Computed values

compound, space group, case, method, remark, net magnetization [Bohr magnetons per atom]
ZnFe, #123, -, DFT (LDA), -, 1.21
CrTe2I, #12, -, r2SCAN+rVV10, -, 0.75
Fe5V4Nb, #123, "(110) face, 5.9 Å thick", DFT-PBEsol, doubtful, 0.00
CrCuSrAs2, #119, "(100) face, 4.0 Å thick", r2SCAN+rVV10, -, 0.60
Rh5PtNi2, Cm, -, DFT-r2SCAN, -, 0.58
Zn2MnN3, #36, "(100) face, 9.4 Å thick", WC, not the ground state, 0.31
Ni4PdFe, #12, "(100) face, 7.5 Å thick", DFT-HSE06, -, 1.16
Ni2Co, #71, "(001) face, 7.3 Å thick", DFT-PBEsol, -, 1.02
Rh4Co, C2/m, -, SOGGA, -, 0.44
MnCoCaGe2, #119, "(100) face, 7.9 Å thick", WC, -, 0.61
Rb2FeH4, I4/mmm, -, HSE12s, -, 0.29
MnV2Si6, #21, -, BEEF-vdW, -, 0.09